optB88-vdW//rev-vdW-DF2 run on reaction Mo(C6H6)2(g) + 2 SiH3N(CH3)2(g) → MoSi2(s) + C6H6(g) + 2 CH3NCH2(g) + 3 C2H2(g) + 4 H2(g) (remark: this method missed its lab check, putting depositions too far uphill) finished: electronic energy change of the reaction, ΔE = 7.00 eV, reaction Gibbs energy at 200 °C with all gaseous species at partial pressures of 1 bar = 1.53 eV, reaction Gibbs energy at 300 °C with all gaseous species at partial pressures of 1 bar = 0.54 eV, reaction Gibbs energy at 400 °C with all gaseous species at partial pressures of 1 bar = -0.46 eV
RPBE//rev-vdW-DF2 run on the reaction 2 Co(s) + B2H6(g) → 2 CoB(s) + 3 H2(g) (remark: not checked against measurements) finished: electronic energy change of the reaction, ΔE = -1.19 eV, reaction Gibbs energy at 200 °C with all gaseous species at partial pressures of 1 bar = -2.50 eV, reaction Gibbs energy at 300 °C with all gaseous species at partial pressures of 1 bar = -2.70 eV, reaction Gibbs energy at 400 °C with all gaseous species at partial pressures of 1 bar = -2.91 eV
rev-vdW-DF2 run on reaction Mo(N(CH3)2)4(g) + 4 N2H4(g) → Mo(s) + 8 HCN(g) + 16 H2(g) + 2 N2(g) (remark: this method missed its lab check, putting depositions too far uphill) finished: electronic energy change of the reaction, ΔE = 12.27 eV, reaction Gibbs energy at 200 °C with all gaseous species at partial pressures of 1 bar = -5.23 eV, reaction Gibbs energy at 300 °C with all gaseous species at partial pressures of 1 bar = -8.04 eV, reaction Gibbs energy at 400 °C with all gaseous species at partial pressures of 1 bar = -10.89 eV
rev-vdW-DF2 run on the reaction TaBr5(g) + 4/3 (CH3)2NNH2(g) → TaN(s) + CH3NCH2(g) + 2/3 HCN(g) + 5 HBr(g) (remark: this method missed its lab check, putting depositions too far uphill) finished: electronic energy change of the reaction, ΔE = 2.85 eV, reaction Gibbs energy at 200 °C with all gaseous species at partial pressures of 1 bar = -0.71 eV, reaction Gibbs energy at 300 °C with all gaseous species at partial pressures of 1 bar = -1.31 eV, reaction Gibbs energy at 400 °C with all gaseous species at partial pressures of 1 bar = -1.90 eV
r2SCAN+rVV10//rev-vdW-DF2 run on the reaction Ni(Me-amd)2(g) + 15 O3(g) → Ni(s) + 4 CO2(g) + 4 HCN(g) + 15 O2(g) + 7 H2O(g), Me-amd: N,N'-dimethylacetamidinate (remark: this method missed its lab check, putting depositions too far uphill) finished: electronic energy change of the reaction, ΔE = -52.39 eV, reaction Gibbs energy at 200 °C with all gaseous species at partial pressures of 1 bar = -62.41 eV, reaction Gibbs energy at 300 °C with all gaseous species at partial pressures of 1 bar = -64.46 eV, reaction Gibbs energy at 400 °C with all gaseous species at partial pressures of 1 bar = -66.47 eV
RPBE//rev-vdW-DF2 run on the reaction TiF4(g) + 37/12 SiH3CH3(g) → TiSi2(s) + 1/3 SiF3CH3(g) + 3/4 SiF4(g) + 13/4 H2(g) + 11/4 CH4(g) (remark: this method missed its lab check, putting depositions too far uphill) finished: electronic energy change of the reaction, ΔE = -1.47 eV, reaction Gibbs energy at 200 °C with all gaseous species at partial pressures of 1 bar = -2.61 eV, reaction Gibbs energy at 300 °C with all gaseous species at partial pressures of 1 bar = -2.86 eV, reaction Gibbs energy at 400 °C with all gaseous species at partial pressures of 1 bar = -3.11 eV
rev-vdW-DF2 run on the reaction 5 Ta(CH3)3Cl2(g) + 7/2 H2(g) + 6 NH3(g) → Ta5N6(s) + 15 CH4(g) + 10 HCl(g) (remark: this method missed its lab check, putting depositions too far uphill) finished: electronic energy change of the reaction, ΔE = -13.37 eV, reaction Gibbs energy at 200 °C with all gaseous species at partial pressures of 1 bar = -18.41 eV, reaction Gibbs energy at 300 °C with all gaseous species at partial pressures of 1 bar = -19.33 eV, reaction Gibbs energy at 400 °C with all gaseous species at partial pressures of 1 bar = -20.21 eV
optB88-vdW//rev-vdW-DF2 run on reaction W(CH3)6(g) + (CH3)2NNH2(g) → W(s) + CH3NCH2(g) + HCN(g) + 5 CH4(g) (remark: this method missed its lab check, putting depositions too far uphill) finished: electronic energy change of the reaction, ΔE = -4.23 eV, reaction Gibbs energy at 200 °C with all gaseous species at partial pressures of 1 bar = -7.73 eV, reaction Gibbs energy at 300 °C with all gaseous species at partial pressures of 1 bar = -8.40 eV, reaction Gibbs energy at 400 °C with all gaseous species at partial pressures of 1 bar = -9.06 eV
RPBE//rev-vdW-DF2 run on reaction 3.362 W(s) + CH3CH(CH3)OH(g) → 0.02128 W17O47(s) + 3 WC(s) + 4 H2(g) (remark: not checked against measurements) finished: electronic energy change of the reaction, ΔE = 0.18 eV, reaction Gibbs energy at 200 °C with all gaseous species at partial pressures of 1 bar = -2.07 eV, reaction Gibbs energy at 300 °C with all gaseous species at partial pressures of 1 bar = -2.36 eV, reaction Gibbs energy at 400 °C with all gaseous species at partial pressures of 1 bar = -2.65 eV
RPBE//rev-vdW-DF2 run on reaction ScI₃(gas) + 5/6 Si₃H₈(gas) ⟶ ScSi(solid) + 3/2 SiI₂(gas) + 10/3 H₂(gas) (remark: this method missed its lab check, putting depositions too far uphill) finished: electronic energy change of the reaction, ΔE = 2.30 eV, reaction Gibbs energy at 200 °C with all gaseous species at partial pressures of 1 bar = 0.64 eV, reaction Gibbs energy at 300 °C with all gaseous species at partial pressures of 1 bar = 0.33 eV, reaction Gibbs energy at 400 °C with all gaseous species at partial pressures of 1 bar = 0.02 eV
rev-vdW-DF2 run on reaction Ti(CH3)2Cp2(g) + 10 SiH2Cl2(g) → TiSi(s) + CpH(g) + 2 SiHCl3(g) + 7 SiCl2(g) + 7 CH4(g) (remark: this method missed its lab check, putting depositions too far uphill) finished: electronic energy change of the reaction, ΔE = 2.47 eV, reaction Gibbs energy at 200 °C with all gaseous species at partial pressures of 1 bar = -1.14 eV, reaction Gibbs energy at 300 °C with all gaseous species at partial pressures of 1 bar = -2.01 eV, reaction Gibbs energy at 400 °C with all gaseous species at partial pressures of 1 bar = -2.87 eV
optB88-vdW//rev-vdW-DF2 run on reaction Ir(cod)Cp(g) + 69/4 O2(g) → Ir(s) + 13 CO2(g) + 17/2 H2O(g), cod: 1,5-cyclooctadiene (remark: this method missed its lab check, putting depositions too far uphill) finished: electronic energy change of the reaction, ΔE = -72.27 eV, reaction Gibbs energy at 200 °C with all gaseous species at partial pressures of 1 bar = -73.98 eV, reaction Gibbs energy at 300 °C with all gaseous species at partial pressures of 1 bar = -74.42 eV, reaction Gibbs energy at 400 °C with all gaseous species at partial pressures of 1 bar = -74.87 eV
RPBE//rev-vdW-DF2 run on the reaction 7/3 Al(C2H5)3(g) + RuCl4(g) → RuAl(s) + 4/3 AlCl3(g) + 7 C2H4(g) + 7/2 H2(g) (remark: this method missed its lab check, putting depositions too far uphill) finished: electronic energy change of the reaction, ΔE = -1.44 eV, reaction Gibbs energy at 200 °C with all gaseous species at partial pressures of 1 bar = -7.54 eV, reaction Gibbs energy at 300 °C with all gaseous species at partial pressures of 1 bar = -8.60 eV, reaction Gibbs energy at 400 °C with all gaseous species at partial pressures of 1 bar = -9.65 eV
optB88-vdW//rev-vdW-DF2 run on gas–solid reaction 5 Ti(C₆H₆)₂(g) + 6 Si₂Cl₆(g) → Ti₅Si₃(s) + 10 C₆H₆(g) + 9 SiCl₄(g) (remark: this method missed its lab check, putting depositions too far uphill) finished: electronic energy change of the reaction, ΔE = -5.92 eV, reaction Gibbs energy at 200 °C with all gaseous species at partial pressures of 1 bar = -10.73 eV, reaction Gibbs energy at 300 °C with all gaseous species at partial pressures of 1 bar = -11.70 eV, reaction Gibbs energy at 400 °C with all gaseous species at partial pressures of 1 bar = -12.65 eV
RPBE//rev-vdW-DF2 run on the reaction Co(acac)2(g) + 2 SiH3CH3(g) → CoSi2(s) + 2 CH3CCH(g) + C2H4(g) + 2 HCHO(g) + 2 CO(g) + 5 H2(g), acac: acetylacetonate (remark: this method missed its lab check, putting depositions too far uphill) finished: electronic energy change of the reaction, ΔE = 7.58 eV, reaction Gibbs energy at 200 °C with all gaseous species at partial pressures of 1 bar = 0.46 eV, reaction Gibbs energy at 300 °C with all gaseous species at partial pressures of 1 bar = -0.80 eV, reaction Gibbs energy at 400 °C with all gaseous species at partial pressures of 1 bar = -2.07 eV
RPBE//rev-vdW-DF2 run on reaction 26 TiSi(s) + Ti(N(CH3)2)3Cp(g) → 13 TiSi2(s) + 11 TiC(s) + 3 TiN(s) + 23/2 H2(g) (remark: this method missed its lab check, putting depositions too far uphill) finished: electronic energy change of the reaction, ΔE = -3.68 eV, reaction Gibbs energy at 200 °C with all gaseous species at partial pressures of 1 bar = -12.20 eV, reaction Gibbs energy at 300 °C with all gaseous species at partial pressures of 1 bar = -13.40 eV, reaction Gibbs energy at 400 °C with all gaseous species at partial pressures of 1 bar = -14.62 eV